Calculated properties

NbW2AlC2 (P63/mmc), on the lattice of ZrW2AlC2 by PBEsol+DMFT → largest lasting moment of a d shell in the paramagnet 0.067 μB, largest instantaneous moment of a d shell 1.640 μB, mass enhancement of the quasiparticles 1.009
ScSbSeTe2 (R3m, #160) by rVV10 → formation energy -0.76 eV per atom